[HSE06 on r2SCAN geometries] amorphous indium gallium oxide with an atomic In:Ga ratio of 1:2, O atom (bonded to 1 In and 2 Ga; 3.03 Å from the defect) at an O vacancy with one H 3.4 Å away (charge +1; as H on metal; the missing O was bonded to 1 In and 3 Ga; the metals nearest to the vacant site are Ga at 1.8 Å, Ga at 2.0 Å, Ga at 2.2 Å, In at 2.7 Å and Ga at 3.3 Å) (remark: such values missed their lab check; a learned potential made the glass): quadrupole coupling C_Q of ¹⁷O = 5.45 MHz
[r2SCAN+rVV10//rev-vdW-DF2] solid C3H6NSb (SMILES [CH3][Sb]([CH3])[C]#N), C2/c molecular crystal with 4 formula units in the primitive unit cell (remark: the same calculation in rev-vdW-DF2 missed its lab check on differences between like compounds): static sublimation energy (no vibrations) = 89.8 kJ/mol, sublimation enthalpy at 298 K = 85.3 kJ/mol